DFT results

Task: estimate the PBEsol result for TiCrCN (space group Cm, #8) ((001) biaxial strain, ε∥ = +1.5%, ε⊥ = 0).
Answer: total magnetic moment per atom 0.0 μB per atom